Computed values

* Ag$_{2}$CuAsS$_{4}$ (space group I$\bar{4}$2m): r²SCAN shear modulus μ 20 GPa, Young's modulus 55 GPa
* ScSiO$_{3}$ (space group P2$_{1}$/c): r²SCAN mass per unit volume 3.25 g/cm3, E$_{compound}$ − E$_{competing}$ phases 114 meV atom⁻¹, E$_{coh}$ per atom 6.65 eV per atom
* NiAl$_{2}$GeO$_{6}$ (space group R3): r²SCAN+U E$_{compound}$ − E$_{competing}$ phases 52 meV atom⁻¹
* Pt$_{2}$TeSe$_{4}$ (space group C2/m): r²SCAN+rVV10 V/N 23 Å^3/atom
* Ba$_{3}$ScRhBi$_{4}$ (space group Cm): r²SCAN magnetization M 0.0 Bohr magnetons per atom
* Pd$_{2}$AuGaO$_{5}$ (space group C2/m): r²SCAN V/N 12 Å^3/atom
* Mg$_{2}$TaO$_{4}$ (space group Pmma): r²SCAN heat of formation -2.9 eV per atom
* Fe$_{2}$GeO$_{4}$ (space group Fd$\bar{3}$m), start: HSE06: spin-polarised G0W0@HSE06 (with r²SCAN+U's spin-orbit coupling added) E$_{g}$ (HSE06+G0W0+SOC) 2.54 eV, conduction-band-edge exchange splitting ΔE$_{ex}$ (G₀W₀/HSE06 + SOC) 0.00 eV, E(lowest empty d) − E$_{CBM}$ (G₀W₀/HSE06 + SOC) 1.33 eV
* Rh$_{2}$NbGa (space group I4/mmm): GGA-PBEsol V/N 14 Å^3/atom
* Ta$_{2}$MoO$_{7}$ (space group P2$_{1}$/c): r²SCAN mass per unit volume 8.09 g/cm3, E$_{compound}$ − E$_{competing}$ phases 6 meV atom⁻¹, E$_{coh}$ per atom 6.93 eV per atom, density of states at the Fermi level 0.06 per eV per atom
* SrCoSc$_{2}$S$_{6}$ (space group C2/m): r²SCAN heat of formation -1.7 eV per atom
* Hf2Mn3Si (space group R-3m): r²SCAN shear modulus μ 105 GPa, Young's modulus 239 GPa
* Y$_{4}$Si$_{3}$ (space group I$\bar{4}$3d), NSP calculation: r²SCAN V/N 24 Å^3/atom
* Ca$_{4}$AuSb$_{3}$ (space group C2/m): r²SCAN heat of formation -1.1 eV per atom
* Pd$_{3}$Sn$_{2}$Se$_{2}$ (space group R$\bar{3}$m): r²SCAN+rVV10 magnetization M 0.0 Bohr magnetons per atom
* MnHfN$_{2}$ (space group P3m1): r²SCAN+U magnetization allowing for noncollinear spins 0.00 T, energy gain of the most stable spin configuration, collinear or otherwise, over ferromagnetic alignment 233 meV per magnetic atom